Calculated properties

cubic barium iron niobate (Fm$\bar{3}$m, No. 225) / DFT (r2SCAN) / formation energy per atom -2.85 eV/atom
In2SeS (P-6m2) / DFT-LDA (remark: doubtful: it includes the strain energy of another functional's geometry) / formation energy per atom -0.57 eV/atom
rhombohedral PtTi (R$\bar{3}$m, No. 166) / DFT (r2SCAN) (remark: doubtful: it includes the strain energy of another functional's geometry) / formation energy per atom -0.61 eV/atom
Cs4BiNbBr12 (R-3m) / PET-OMat-S (machine-learned potential) / formation energy per atom -1.45 eV/atom
trigonal LuYLa$_{2}$O$_{6}$ (P3m1, No. 156) / DFT (PBE) / formation energy per atom -3.42 eV/atom
orthorhombic Sn$_{2}$Eu$_{5}$As$_{6}$ (Pbam, No. 55) / PBE+U / formation energy per atom -0.90 eV/atom
AlBN2 (C2/m) / DFT-LDA (remark: doubtful: it includes the strain energy of another functional's geometry) / formation energy per atom -1.06 eV/atom
monoclinic Ti$_{5}$ZrN$_{6}$ (C2/m, No. 12) / DFT (r2SCAN) (remark: doubtful: it includes the strain energy of another functional's geometry) / formation energy per atom -1.91 eV/atom
orthorhombic Mo$_{3}$VS$_{8}$ (Imm2, No. 44) / optB88-vdW / formation energy per atom -1.07 eV/atom
tetragonal TiHf$_{3}$O$_{8}$ (P$\bar{4}$m2, No. 115) / DFT (r2SCAN) (remark: doubtful: it includes the strain energy of another functional's geometry) / formation energy per atom -3.58 eV/atom
laitakarite (Bi$_{4}$Se$_{3}$) / rev-vdW-DF2 / formation energy per atom -0.28 eV/atom
InGaPAs (R3m) / PET-OMat-S (machine-learned potential) / formation energy per atom -0.29 eV/atom
orthorhombic CoPtGeSi (Pmc2$_{1}$, No. 26) / DFT (PBE) / formation energy per atom -0.48 eV/atom
hexagonal Al$_{5}$CuNi$_{4}$ (P$\bar{6}$m2, No. 187) / MACE-MPA-0 (machine-learned potential) / formation energy per atom -0.39 eV/atom
hexagonal AlSc$_{2}$P$_{3}$ (P$\bar{6}$m2, No. 187) / DFT (r2SCAN) / formation energy per atom -1.09 eV/atom
CuGa2GeN4 (P-6m2) / PET-MAD-S 1.6 (machine-learned potential) / formation energy per atom -0.02 eV/atom
tetragonal TiAl$_{2}$SrO$_{6}$ (P4/mmm, No. 123) / DFT (PBEsol) / formation energy per atom -2.71 eV/atom
trigonal Dy$_{2}$CF$_{2}$ (P$\bar{3}$m1, No. 164) / DFT (PBEsol) / formation energy per atom -2.37 eV/atom
orthorhombic RuMn$_{3}$La$_{4}$Si$_{4}$ (Pmm2, No. 25) / PW91 (remark: doubtful: it includes the strain energy of another functional's geometry) / formation energy per atom -0.54 eV/atom
tetragonal VLi$_{2}$Te$_{2}$ (P$\bar{4}$m2, No. 115) / WC (remark: doubtful: it includes the strain energy of another functional's geometry) / formation energy per atom -0.47 eV/atom
orthorhombic molybdenum digermanide (Pnma, No. 62) / RPBE / formation energy per atom -0.14 eV/atom
HfSiC2 (R3m) / DFT (PBEsol) / formation energy per atom -0.06 eV/atom
ZrNb3C2N2 (Pm) / DFT (PBEsol) / formation energy per atom -0.82 eV/atom
rutile-type tungsten dioxide / DFT (PBEsol) (remark: doubtful: it includes the strain energy of another functional's geometry) / formation energy per atom -1.94 eV/atom [expt.: WO2 (monoclinic, P21/c): formation enthalpy -589.5 kJ/mol (298 K)]